formula & case & theory & remark & E$_B$(Co 2p3/2) (E$_F$ = 0, calibrated to one experimental line) [eV] \\
\hline
pristine Co(0001) & surface Co atom (bonded to 9 Co, and to N of the adsorbate; 0.1 Å above the adsorbate-free surface's top heavy atom) beside intact adsorbed aniline, coverage = 1.19/nm2 & PBEsol ΔSCF on r2SCAN+rVV10 geometries & its lab check passed, but had no case like this; its calibration, in a metal, may not carry over; about the mean of a spin-split line & 778.21 \\
clean CoSi$_2$(111) with the surface stacking sequence Si/Co/Si & surface Co atom (bonded to 7 Si, and to Si of the adsorbate; 0.5 Å below the adsorbate-free surface's top heavy atom) beside reacted SiH4 (split into SiH3 (on Co) and H (on Co and Si)), coverage = 0.91/nm2 & PBEsol ΔSCF on r2SCAN+rVV10 geometries & its lab check passed, but had no case like this; its calibration, in a metal, may not carry over; other products may be lower & 778.57 \\